{"formula": "a-SiO2 slab with 4.1 surface OH per nm²", "case": "tetrakis(dimethylamido)titanium adsorbed on a full inhibitor layer of bis(dimethylamino)dimethylsilane (bound by SiMe2(NMe2)2 + H* → SiC4H12N* + C2H7N; 2.1 per nm²), less one molecule per cell,, 1.45 nm² cell", "xc": "transition-state theory on optB88-vdW//r²SCAN+rVV10", "remark": "not checked against measurements; one patch of a glass that a learned potential made; the reference layer relaxed to a lower form; the slab has a lower form; with estimated vibrations", "Arrhenius activation energy of molecular desorption (250 °C) [eV]": 0.91, "log10 of the rate constant of molecular desorption in s⁻¹ (150 °C)": 7.9, "log10 of the rate constant of molecular desorption in s⁻¹ (250 °C)": 10.0, "log10 of the rate constant of molecular desorption in s⁻¹ (350 °C)": 11.4}